First-principles data

[DFT (r2SCAN)] As2BiCs5Si (Pnma, no. 62): theoretical minimum direct energy gap = 0.63 eV
[hybrid DFT (HSE06)] BiCaMg4Sb3Sr (P3m1, no. 156): theoretical minimum direct energy gap = 1.85 eV